Simulation summary

Within PBEsol+DMFT, HfMoCN [P31m] is found to have a largest lasting moment of a d shell in the paramagnet of 0.222 μB and a largest instantaneous moment of a d shell of 1.752 μB. Na2ZnPH [P21/m] was studied in PET-MAD-S 1.6 (machine-learned potential), where its lowest optical phonon at the zone centre (negative if imaginary) equals 101.0 cm⁻¹. A neutral indium vacancy defect (4-fold site) in SnGeIn4Se8 [R3m, no. 160] (28-atom cell, from the pure elements) was studied in PET-OMAD-S (machine-learned potential), where its formation energy equals 0.51 eV. Within DFT (PBEsol), the (10-11) Mn2Fe2Co surface [R-3m, no. 166] (8.4 Å film) (remark: doubtful) is found to have a surface energy of 3.23 J/m2. Cs2AlH5 [P4/mmm] was studied in SevenNet-l3i5 (machine-learned potential), where its formation energy equals -0.21 eV/atom. the (110) ScIrCoGa surface [F-43m, no. 216] (6.4 Å film) was studied in DFT (PBEsol), where its mean distance to the nearest neighbour equals 2.521 Å, its distance between the film's outermost nuclei equals 4.605 Å and its shortest distance between two atoms equals 2.376 Å. Within HISS, the (11-20) CdZn3Se2Te2 surface [R3m, no. 160] (8.4 Å film) is found to have an electron affinity of 3.46 eV. Zinc replacing gallium (site 2 of 4) in Ga4Al4As5Sb3 [P3m1, no. 156] (1 in 12) was studied in N12 (remark: doubtful: it includes the strain energy of another functional's geometry), where its substitution energy equals 0.55 eV. The (110) surface of Ag2HgGeSe2Te2 [Fmm2] (15.3 Å film) was studied in DFT (PBEsol), where its electron affinity equals 4.50 eV. The (100) surface of Na5BrI4 [I4/mmm] (9.0 Å film) was studied in HSE06 hybrid DFT, where its mean distance to the nearest neighbour equals 3.048 Å, its distance between the film's outermost nuclei equals 7.178 Å and its shortest distance between two atoms equals 2.892 Å. Within BEEF-vdW, a neutral zinc vacancy defect in CaZn4Si3 [P4/mmm, no. 123] (32-atom cell) is found to have a density of states within about 0.4 eV of the Fermi level of 0.227 states/eV per atom. Bromine replacing selenium (site 3 of 4) in wurtz-kesterite Li2ZnGeSe4 (1 in 16) was studied in PET-OMat-S (machine-learned potential), where its substitution energy equals 0.06 eV. the (101) Hf2Ti4In2C surface [I4/mmm, no. 139] (9.8 Å film) was studied in DFT (PBEsol) (remark: doubtful: the cells may differ in a second way, such as a distortion that only some of them made, so their differences needn't come from the stated change), where its surface energy equals 1.79 J/m2. Within TM, the (010) IrSbP surface [P21/c, no. 14] (6.2 Å film) is found to have an electron affinity of 4.52 eV. The (101) surface of Ba2Sr4Bi3O2 [I4/mmm] (9.9 Å film) was studied in WC (remark: doubtful), where its work function equals 2.80 eV. A film, in (101) orientation, of Ca2LaAu2 (about 8 Å thick (on the ordered crystal's own axes), with Sr for the outermost Ca) was studied in r2SCAN meta-GGA, where its work function equals 2.73 eV.